## Ba2GeSe4 in P21/m
r²SCAN and r²SCAN+rVV10 results
low-frequency dielectric constant: 15.4

## CsV3[BP2O8(OH)2]2·2H2O in C2/m
r²SCAN+U and HSE06 results
low-frequency dielectric constant: 7.2

## Sr3CaNi2W2O12 in P1
r²SCAN+U and HSE06 results
low-frequency dielectric constant: 19.3

## In3O3N in R-3m
r2SCAN results
low-frequency dielectric constant: 12.6

## GeO in Pca21
r²SCAN and r²SCAN+rVV10 results
low-frequency dielectric constant: 10.2

## (H3O)CdCl3 in Pnma
r²SCAN and r²SCAN+rVV10 results
low-frequency dielectric constant: 7.3

## Rb2Te5 in C2/m
r²SCAN and r²SCAN+rVV10 results
low-frequency dielectric constant: 19.9

## Ca2P2O7 in C2/m
r2SCAN results
low-frequency dielectric constant: 7.2
expt.: Ca2P2O7 (α, P21/c): static permittivity = 7.8 (ceramic, microwave frequency)

## MgCr2SnSe6 in R3
r²SCAN and HSE06 results
low-frequency dielectric constant: 17.1

## AgP15 in P-1
r²SCAN and r²SCAN+rVV10 results
low-frequency dielectric constant: 10.6

## double perovskite Sr2MnMoO6 in P21/c
r²SCAN+U and HSE06 results
low-frequency dielectric constant: 34.0

## CdS in P63mc
r²SCAN and r²SCAN+rVV10 results
low-frequency dielectric constant: 8.8
expt.: CdS (wurtzite, P63mc): static permittivity = 10 (300 K)